Computed values

non-crystalline InGaZnO₄ formed by cooling at 270 kelvin per picosecond, O atom (bonded to 1 Ga and 2 Zn; 3.03 Å from the defect) at an O vacancy (charge 0; the missing O was bonded to 1 In, 1 Ga and 2 Zn; nearest metals Zn at 1.8 Å, Ga at 1.9 Å, In at 2.0 Å, Zn at 2.5 Å and Zn at 3.7 Å); r²SCAN (remark: such values missed their lab check; a learned potential made the glass); oxygen-17 quadrupolar coupling C_Q -5.43 MHz; electric field gradient asymmetry parameter 0.88